Computed values

Calculations on a freestanding (110)-oriented tetragonal Hf0.5Zr0.5O2 (P42/nmc) thin film with a thickness of 8 cation layers (indexed on a 3.6 × 3.6 × 5.2 Å cell, Hf and Zr in alternate planes, with 2 H2O taken up on each face per 26 Å² cell) with r2SCAN+rVV10 (remark: this method missed its lab check; the bare film is only metastable; it may have no barrier to the lower form; only metastable) yield an energy change from the bare film (per H2O taken up, negative if favorable) of -1.883 eV.
Calculations on a free-standing (101) film of 4 cation layers cut from polar orthorhombic (Pca21) HfO2 (polar axis c, with 1 × (OH⁻ added on the positive face and H⁺ added on the negative face) per 36 Å² cell) with PBEsol on r2SCAN+rVV10 geometries (remark: not checked against measurements; the bare film is only metastable) yield an energy change from the bare film (per pair of charges put on the faces, taking up H2O, negative if favorable) of -2.665 eV.